Simulation summary

FrScSe₂ (francium scandium selenide) (space group P6₃/mmc) | PET-MAD-S 1.6 (machine-learned potential) | lowest zone-centre optic mode frequency (negative when imaginary) 30.70 cm^-1
Hf-Nb-Rh compound Hf₅NbRh₄ (space group P4/mmm) | GGA-PBEsol | lowest zone-centre optic mode frequency (negative when imaginary) 41.02 cm^-1